Fe_Hf in monoclinic HfO2 (space group P21/c, no. 14) (charge +2, spin 3, about C1 symmetry, nucleus: Fe with 6 O at 1.80 to 2.21 Å, part of the defect and with the most spin) was studied in PBEsol on HSE06 geometries (remark: a lower, rearranged state exists; not a gapped ground state in this method), where its Voronoi spin population of the atom equals 3.214 electrons.

The Zn_Si-F_i complex in diamond cubic Si (space group Fd-3m, no. 227) (charge 0, spin 1/2, about Cs symmetry, nucleus: Si with 4 Si at 2.36 Å, 3.7 Å from the atom with the most spin, mean of 2 alike) was studied in r2SCAN on HSE06 geometries, where its Voronoi spin population of the atom equals 0.026 electrons.

The C_O-Ge_Si complex in alpha-quartz SiO2 (space group P3221, no. 154) (charge -1, spin 1/2, about C1 symmetry, nucleus: Si with 3 O at 1.63 to 1.65 Å and 1 C at 1.76 Å, 1.76 Å from the atom with the most spin) was studied in r2SCAN on HSE06 geometries, where its Voronoi spin population of the atom equals 0.035 electrons.

Within r2SCAN on HSE06 geometries, the Ti_Si-H_i complex in beta-Si3N4 (charge 0, spin 1/2, about Cs symmetry, nucleus: Si with 4 N at 1.73 to 1.74 Å, 4.64 Å from the atom with the most spin) is found to have a Voronoi spin population of the atom of 0.002 electrons.

Within hybrid DFT (HSE06), Ni on Si's site in 4H-SiC (space group P63mc) (4H polytype, charge -2, spin 1, on the hexagonal site of Si, about C3v symmetry, nucleus: Ni with 4 C at 2.01 to 2.03 Å, part of the defect and with the most spin) is found to have a Voronoi spin population of the atom of 1.554 electrons, a s-projected spin magnetization within the atom's PAW sphere of 0.007 electrons, a net p-electron spin within the atom's projector augmented-wave sphere of 0.044 electrons and a d contribution to the site's PAW-sphere spin magnetisation of 1.405 electrons.

Within PBEsol on HSE06 geometries, a vacancy of Si in Si2N2O (space group Cmc21) (charge +1, spin 1/2, about C1 symmetry, nucleus: Si with 1 O at 1.64 Å and 3 N at 1.70 to 1.72 Å, 1.64 Å from the atom with the most spin) (remark: the state is in doubt) is found to have a Voronoi spin population of the atom of -0.013 electrons.